First-principles data

Crystal, Symmetry, System, Method, Result
Mn3Pb, P63/mmc, -, HSE06, density of states within about 0.2 eV of the Fermi level 0.457 states/eV per atom; spin polarisation near the Fermi level -53.52 %; largest spin moment on one atom 4.382 μB
MgCu4Al, F-43m, on the lattice of MgCu4In, LDA, density of states within about 0.2 eV of the Fermi level 0.474 states/eV per atom